First-principles data

Within r2SCAN+rVV10, Zn(OH)2·H2O [Pna21] is found to have a ΔH_f of -1.19 eV per atom.
NaLiMg2N2 [P21/m] was studied in HSE06 hybrid DFT, where its theoretical lowest direct bandgap equals 1.99 eV.
Within PBEsol, fully quasi-harmonic, BiScO3 [R3c] is found to have a full-QHA α_V/3 at 300 K (PBEsol) of 8.4 ×10⁻⁶ K⁻¹.
Rb2AgIrBr6 [R-3m] was studied in r2SCAN+rVV10, where its ΔH_f equals -1.04 eV per atom.
Within r2SCANh, SrAl2Te4 [I422] is found to have a theoretical band-gap energy of 2.42 eV.
V3Sn [Pm-3n] was studied in r2SCAN meta-GGA, where its crystal density equals 7.10 g/cm^3, its ΔE vs. competing phases equals -19 meV atom⁻¹, its E_coh per atom equals 4.47 eV per atom and its N(E_F) equals 0.18 per eV per atom.
Within r2SCAN meta-GGA, CsNaF2 [P4/nmm] is found to have a magnetization M of 0.00 μB/atom.
YCuGa [Imm2] was studied in r2SCAN meta-GGA, where its magnetization M equals 0.00 μB/atom.
Within HSE06 hybrid DFT, Na2AuSb [Cmcm] is found to have a theoretical lowest direct bandgap of 0.72 eV and a theoretical band-gap energy (incl. SOC) of 0.53 eV.
Within r2SCAN meta-GGA, Pr2MgReO6 [P21/c] (remark: 4f moments left out) is found to have a maximum magnetic moment on an individual atom of 1.41 Bohr magnetons, a saturation magnetic polarisation J_s of 0.00 T and a magnetic energy difference ΔE = E_other − E_FM (lowest-energy other order) of -13.4 meV per magnetic atom.
KCrTi3O8 [Cm] was studied in r2SCAN meta-GGA, where its mean atomic volume equals 11.5 Å³/atom.
Within r2SCAN meta-GGA, Na2TiTaO5F [Pc] is found to have a magnetization M of 0.00 μB/atom.